Simulation summary

LDA predicts that orthorhombic RbLiCl$_{2}$(100) surface in #63 (8.2 Å thick layer) has an electron affinity of 2.2 eV. HISS predicts that a sheet of Hf2TiSnS8 in C2/m (1 layer) has an electron affinity of 5.6 eV. r2SCAN+D3(BJ)-ATM predicts that monoclinic SnGe(100) surface in #4 (12.6 Å layer with hydrogen surface passivation) has an electron affinity of 4.1 eV. GGA-PBEsol gives the (100) surface of Pb3SeTe2 in Pmmn (8.9 Å film) an electron affinity of 3.9 eV. HSE06 predicts that monoclinic In$_{5}$N$_{2}$AsSb$_{2}$(010) surface in #8 (6.0 Å thick layer) has an electron affinity of 4.2 eV. LDA gives the (110) surface of HfSnS3Se in Imm2 (15.6 Å film) an electron affinity of 5.5 eV. r2SCAN+rVV10 gives orthorhombic SrO$_{2}$(110) surface in #71 (9.1 Å thick layer) an electron affinity of 1.3 eV. r2SCAN+D3(BJ) gives monoclinic GaAl$_{3}$P$_{2}$Sb$_{2}$(010) surface in #8 (6.2 Å thick layer) an electron affinity of 4.9 eV.